Simulation summary

[DFT-PBEsol] BiSbSe2Te, neutral V_Te center (next to 4 Bi and 2 Sb) in a sheet, 20-atom cell, from the pure elements: ΔE_f = 1.7 eV